[r2SCAN ΔSCF on r2SCAN+rVV10 geometries] bare (0001)-oriented β-Si3N4 surface, Sn atom (bonded to 4 N, and to N of the surface) of intact adsorbed Sn(NMe2)4, at a coverage of 0.67/nm² (remark: not checked against measurements; the surface is metastable, as it has a lower form): initial-state part of the Sn 3d5/2 shift (relative to Sn bonded to 4 N in gaseous Sn(NMe2)4) = 2.43 eV